DFT results

PBEsol predicts that Ti3N4 (space group R-3m, no. 166) has a ΔHf of -1.40 eV/atom. r2SCAN+SOC predicts that D03 Fe3Ga (space group Fm-3m, no. 225) (strained +6.75% in shear between [001] and [110]) has a calculated bandgap energy of 0.00 eV. rev-vdW-DF2 predicts that Cs2KIn2I5 (space group C2/m, no. 12) (remark: doubtful: it includes the strain energy of another functional's geometry) has a ΔHf of -1.33 eV/atom. PBEsol predicts that MnOs2Al3 (space group Cmmm) has a ΔHf of -0.33 eV/atom. PBEsol predicts that Rh2PtNiAl4 (space group R-3m, no. 166) has a ΔHf of -0.91 eV/atom. HSE06 gives Mg3BN3 (space group P4/mmm, no. 123) ((001) in-plane biaxial strain of +3%, no out-of-plane cell relaxation) (remark: without LO-TO splitting) a highest Γ-point phonon frequency of 1763 cm^-1. r²SCAN gives La2CuSi (space group Amm2, no. 38) a lattice constant a of 4.234 Å, a cell parameter along the b axis of 4.411 Å, a lattice constant c of 10.91 Å, a density ρ of 6.021 g cm⁻³ and an average nearest-neighbor distance of 2.800 Å. MACE-MPA-0 (machine-learned potential) gives YCuOSe (space group P4/nmm, no. 129) an elastic modulus C44 of 11.04 GPa, a VRH Poisson's ratio of 0.336, a longitudinal wave speed cL in a polycrystal of 4.065 km s⁻¹, a polycrystalline transverse sound velocity of 2.022 km s⁻¹ and a Debye temperature from elastic constants of 263.0 K. PBEsol predicts that Ti2NbC2 (space group C2/c, no. 15) has a mean atomic volume of 12.2 Å³/atom. LDA gives Y2Zn2Te (space group P-6m2, no. 187) a mean atomic volume of 22.8 Å³/atom. mBJ predicts that B4PAsSb2 (space group R3m, no. 160) (uniaxial [11-20] strain of -0.5%) has a calculated minimum direct energy gap of 1.823 eV. r²SCAN gives ordered NaAgBr1.5I0.5 (space group C2, no. 5) an electron band mass of 0.34 m0.